Calculated properties

We ran PBE+D3(BJ) on a MgPbO$_{2}$(100) slab (P4/nmm, tetragonal) (8.0 Å film) and found that its ionisation energy is 4.8 eV.